Within rev-vdW-DF2, the band of the O-H stretch of weakly hydrogen-bonded OH bonded to Si (the lower in wavenumber of 2 such; 3 modes per cell) at the reacting site before the step O-H* + Hf(OMe)4 → O-Hf(OMe)3* + MeOH on Q³ α-cristobalite SiO2(101) surface (4.9 SiOH nm⁻²) (cell covering 1.6 square nanometres) is found to have a mean bond distance of the stretching bonds of 0.981 Å.